Task: estimate the a photodiode's simulation (drift-diffusion, with HSE06's gap and AMSET on r²SCAN's bands) result for YRhO₃ in No. 62.
Answer: quantum efficiency at 193 nm 100 %

Task: estimate the a photodiode's simulation (drift-diffusion, with HSE06's gap and AMSET on r²SCAN's bands) result for YAlS₃ in No. 62 (wavelength: 193, thickness: 2000, diameter: 50, bias: 3, gap: HSE06, bands: semilocal).
Answer: quantum efficiency at 193 nm 100 %